Calculations on intermetallic Ta6Rh5Pt (Immm) with DFT-r2SCAN yield an absorptive part of the interband relative permittivity at 3 eV of 18 and an absorptive part of the interband relative permittivity at 5 eV of 13.
Calculations on intermetallic Y3Fe2Sn4 (P-1) with DFT-r2SCAN yield a C44 of 30.8 GPa, a C55 of 43.1 GPa, a C66 of 65.7 GPa, a C14 of 11.0 GPa, a C15 of 0.0 GPa and a C16 of -6.2 GPa.
With DFT-r2SCAN, we obtain for FrBH4 (F-43m) a r2SCAN gap without SOC of 6.07 eV.
With DFT-r2SCAN, we obtain for AgSr2O2F2 (I4/mmm) a K0 of 91 GPa.
Calculations on Rh7B3 (P63mc) with DFT-r2SCAN yield a D(EF) of 0.96 per eV per atom.
Calculations on intermetallic Y2Ir2Ag (Immm) with DFT-r2SCAN yield a formation energy per atom of -0.68 eV atom⁻¹.
Calculations on La5BiS4 (lanthanum bismuth sulfide) (C2/m) with r²SCAN+rVV10 yield a formation energy per atom of -2.17 eV atom⁻¹.
With r²SCAN+U, we obtain for Cs2Np2O7 (cesium neptunium oxide) (Pbam) a magnetic moment of 0.00 μ_B/atom.
With r²SCAN+U shifted to the HSE06 gap, we obtain for Ni3O4 (nickel oxide) (Cmmm) a calculated absorption threshold measured from the band-gap energy of 0.40 eV, a threshold energy for direct absorption of 10 per micrometer of 2.86 eV, a direct absorption coefficient at 589 nm of 0.00 per μm and a maximum theoretical PV efficiency for a 0.5-micrometer-thick absorber (direct absorption only) of 9.1 %.
Calculations on Mg2Ir2Ge (magnesium iridium germanide) (Immm) with DFT-r2SCAN yield an average volume per atom of 17.0 Å³ per atom.
With r²SCAN+U, we obtain for CrTaO4 (chromium tantalum oxide) (P21/c) a formation energy per atom of -2.86 eV atom⁻¹.
Calculations on layered perovskite Ta2SrLi2O7 (Cmcm) with r²SCAN shifted to the HSE06 gap yield a threshold energy for direct absorption of 1 per micrometer of 4.79 eV, a calculated absorption threshold measured from the band-gap energy of 0.93 eV, a threshold energy for direct absorption of 10 per micrometer of 5.06 eV, a direct absorption coefficient at 589 nm of 0.00 per μm and a maximum theoretical PV efficiency for a 0.5-micrometer-thick absorber (direct absorption only) of 0.0 %.